Simulation summary

When Mn2GaV2Se8 (Imm2, #44) is calculated with r2SCAN meta-GGA, the PDOS(EF) of manganese 3d orbitals per eV per atom of Mn is 0.15, the PDOS(EF) of gallium 4s orbitals per eV per atom of Ga is 0.007, the PDOS(EF) of gallium 4p orbitals per eV per atom of Ga is 0.030, the PDOS(EF) of vanadium 3d orbitals per eV per atom of V is 0.65 and the PDOS(EF) of selenium 4p orbitals per eV per atom of Se is 0.17.

We ran r2SCAN meta-GGA on Ir3Ge2P2 (P21/c) and found that its PDOS(EF) of iridium 5d orbitals per eV per atom of Ir is 0.36, its PDOS(EF) of germanium 4s orbitals per eV per atom of Ge is 0.031, its PDOS(EF) of germanium 4p orbitals per eV per atom of Ge is 0.26 and its PDOS(EF) of phosphorus 3p orbitals per eV per atom of P is 0.27.

When Ti5MoPd4 (P4/mmm, #123) is calculated with r2SCAN meta-GGA, the PDOS(EF) of titanium 3d orbitals per eV per atom of Ti is 1.22, the PDOS(EF) of molybdenum 4d orbitals per eV per atom of Mo is 0.63 and the PDOS(EF) of palladium 4d orbitals per eV per atom of Pd is 0.29.

We ran r2SCAN+rVV10 on Y4AsTe2S (P2/m, #10) and found that its PDOS(EF) of yttrium 4d orbitals per eV per atom of Y is 0.61, its PDOS(EF) of arsenic 4s orbitals per eV per atom of As is 0.006, its PDOS(EF) of arsenic 4p orbitals per eV per atom of As is 0.062, its PDOS(EF) of tellurium 5s orbitals per eV per atom of Te is 0.005, its PDOS(EF) of tellurium 5p orbitals per eV per atom of Te is 0.082 and its PDOS(EF) of sulfur 3p orbitals per eV per atom of S is 0.042.

When Cu2Cr3SbS8 (R-3m, #166) is calculated with r2SCAN meta-GGA, the PDOS(EF) of copper 3d orbitals per eV per atom of Cu is 0.054, the PDOS(EF) of chromium 3d orbitals per eV per atom of Cr is 0.006, the PDOS(EF) of antimony 5s orbitals per eV per atom of Sb is 0.004, the PDOS(EF) of antimony 5p orbitals per eV per atom of Sb is 0.001 and the PDOS(EF) of sulfur 3p orbitals per eV per atom of S is 0.027.

When Y2BiSb (I41/amd, #141) is calculated with r2SCAN+rVV10, the PDOS(EF) of yttrium 4d orbitals per eV per atom of Y is 0.14, the PDOS(EF) of bismuth 6s orbitals per eV per atom of Bi is 0.00, the PDOS(EF) of bismuth 6p orbitals per eV per atom of Bi is 0.087, the PDOS(EF) of antimony 5s orbitals per eV per atom of Sb is 0.00 and the PDOS(EF) of antimony 5p orbitals per eV per atom of Sb is 0.075.

We ran r2SCAN meta-GGA on Ba3SrCa3 (P6/mmm) and found that its PDOS(EF) of barium 5d orbitals per eV per atom of Ba is 0.82, its PDOS(EF) of strontium 4d orbitals per eV per atom of Sr is 0.56 and its PDOS(EF) of calcium 3d orbitals per eV per atom of Ca is 0.50.

When Zr2RhZn (Amm2) is calculated with r2SCAN meta-GGA, the PDOS(EF) of zirconium 4d orbitals per eV per atom of Zr is 0.98, the PDOS(EF) of rhodium 4d orbitals per eV per atom of Rh is 0.27 and the PDOS(EF) of zinc 3d orbitals per eV per atom of Zn is 0.021.

We ran r2SCAN meta-GGA on Ba3CaSb2O6 (P-3m1, #164) and found that its PDOS(EF) of barium 5d orbitals per eV per atom of Ba is 0.25, its PDOS(EF) of calcium 3d orbitals per eV per atom of Ca is 0.040, its PDOS(EF) of antimony 5s orbitals per eV per atom of Sb is 0.017, its PDOS(EF) of antimony 5p orbitals per eV per atom of Sb is 0.57 and its PDOS(EF) of oxygen 2p orbitals per eV per atom of O is 0.13.

We ran r2SCAN meta-GGA on W2RuB2 (Pnnm, #58) and found that its PDOS(EF) of tungsten 5d orbitals per eV per atom of W is 0.72, its PDOS(EF) of ruthenium 4d orbitals per eV per atom of Ru is 1.14 and its PDOS(EF) of boron 2p orbitals per eV per atom of B is 0.10.

When MgGaSb (Pnma) is calculated with r2SCAN meta-GGA, the PDOS(EF) of gallium 4s orbitals per eV per atom of Ga is 0.024, the PDOS(EF) of gallium 4p orbitals per eV per atom of Ga is 0.092, the PDOS(EF) of antimony 5s orbitals per eV per atom of Sb is 0.027 and the PDOS(EF) of antimony 5p orbitals per eV per atom of Sb is 0.040.

We ran r2SCAN meta-GGA on Pt2B (Pnma, #62) and found that its PDOS(EF) of platinum 5d orbitals per eV per atom of Pt is 0.29 and its PDOS(EF) of boron 2p orbitals per eV per atom of B is 0.15.